Calculated properties

Formula; Space group; Case; Theory; Remark; Result
CaNi5Al7 intermetallic; Imm2; neutral antisite aluminum on the nickel sublattice (next to 6 Al and 4 Ni), 26-site supercell, all Δμ = 0 relative to the elemental phases; LDA; doubtful: it includes the strain energy of another functional's geometry; ΔE_f -0.32 eV
Ta5Nb3Co8; Cm; -; HSE06; -; calculated electronic band gap 0.00 eV